DFT results

1. Y4SbP2Se (space group P2/m): AM05 D(E) averaged from about 0.2 eV below to about 0.2 eV above EF 0.255 states/eV per atom